GGA-PBE gives NbW (Cmmm, #65) (under 9 GPa pressure) a maximum first-shell bond length around niobium of 2.779 Å and a change in cell volume of -3.498 %.
GGA-PBEsol gives NbVO5 (Cm, #8) (+1.6% (001) biaxial strain) (remark: doubtful) a maximum first-shell bond length around niobium of 2.145 Å.
r2SCAN meta-GGA predicts that La3NbO7 (Cmcm) has a maximum first-shell bond length around niobium of 2.006 Å.
GGA-PBEsol predicts that TaNbO5 (Pm) (-1.6% biaxial strain in the (001) plane) has a maximum first-shell bond length around niobium of 2.257 Å and a lattice strain Δd/d0 of the (001) planes of 1.046 %.
GGA-PBEsol gives TaNbP2 (Pmm2, #25) (+1% axial strain in the [010] direction) a maximum first-shell bond length around niobium of 2.527 Å and an avg. transverse strain εT of -0.319 %.
r2SCAN meta-GGA gives TaNbCN (Pmm2, #25) (+2% axial strain in the [010] direction) a maximum first-shell bond length around niobium of 2.269 Å and an avg. transverse strain εT of -0.425 %.
r2SCAN meta-GGA gives TaNbMo2P4 (Amm2, #38) (-1.5% (001) biaxial strain) a maximum first-shell bond length around niobium of 2.519 Å and a lattice strain Δd/d0 of the (001) planes of 1.267 %.
GGA-PBEsol gives Nb2AsP (Imm2, #44) (+1.5% axial strain in the [010] direction) a maximum first-shell bond length around niobium of 2.611 Å and an avg. transverse strain εT of -0.529 %.
r2SCAN meta-GGA gives TaNb2Ru9 (Cmmm) a maximum first-shell bond length around niobium of 2.742 Å.
GGA-PBEsol predicts that Nb2O5 (Cmmm) (+2% uniaxial strain along [001]) has a maximum first-shell bond length around niobium of 2.208 Å and an avg. transverse strain εT of -0.139 %.
r2SCAN meta-GGA gives NbRh (Pmma) (-2% uniaxial strain along [010]) a maximum first-shell bond length around niobium of 3.012 Å and an avg. transverse strain εT of 0.538 %.
GGA-PBEsol gives Zr4Nb2CN5 (Pm, #6) (-1% (100) biaxial strain) a maximum first-shell bond length around niobium of 2.311 Å and a lattice strain Δd/d0 of the (100) planes of 0.831 %.
GGA-PBEsol predicts that Ti2Nb2CoRu3 (Fmmm, #69) (remark: doubtful) has a maximum first-shell bond length around niobium of 2.668 Å.
GGA-PBE gives TiNbVN3 (Imm2) (+1.5% uniaxial strain along [100]) a maximum first-shell bond length around niobium of 2.218 Å and an avg. transverse strain εT of -0.421 %.
GGA-PBEsol predicts that NbTi3O8 (C2/m) (+1.2% biaxial strain in the (001) plane) has a maximum first-shell bond length around niobium of 2.004 Å and a lattice strain Δd/d0 of the (001) planes of -1.534 %.
GGA-PBE predicts that Nb4Co7Cu (P2/m) (+1.5% uniaxial strain along [001]) has a maximum first-shell bond length around niobium of 2.999 Å and an avg. transverse strain εT of -0.478 %.
PBE+D3(BJ) gives LaNbS4 (Cm, #8) (under 1.5 GPa pressure) a maximum first-shell bond length around niobium of 2.487 Å and a change in cell volume of -6.382 %.
GGA-PBE gives Ta3NbO10 (Pm, #6) (+1% axial strain in the [010] direction) a maximum first-shell bond length around niobium of 2.252 Å and an avg. transverse strain εT of -0.085 %.
GGA-PBE predicts that Ti2NbCo2Al3 (Pmm2, #25) (-2.4% axial strain in the [100] direction) has a maximum first-shell bond length around niobium of 2.844 Å and an avg. transverse strain εT of 0.942 %.
r2SCAN meta-GGA gives NbMo3 (Cmmm, #65) (+2% axial strain in the [010] direction) a maximum first-shell bond length around niobium of 2.796 Å and an avg. transverse strain εT of -0.620 %.
GGA-PBEsol gives InNbO4 (Cmmm, #65) (+1% (001) biaxial strain) a maximum first-shell bond length around niobium of 2.012 Å and a lattice strain Δd/d0 of the (001) planes of -0.585 %.
GGA-PBEsol predicts that Ta3Nb3C2N4 (Cm, #8) (under 2.5 GPa pressure) has a maximum first-shell bond length around niobium of 2.226 Å and a change in cell volume of -0.717 %.
PBE+D3(BJ) predicts that Nb3MoS8 (Cm) (+2.4% biaxial strain in the (100) plane) has a maximum first-shell bond length around niobium of 2.503 Å and a lattice strain Δd/d0 of the (100) planes of -0.910 %.
GGA-PBE predicts that TaNb3N4 (Pmm2, #25) has a maximum first-shell bond length around niobium of 2.224 Å.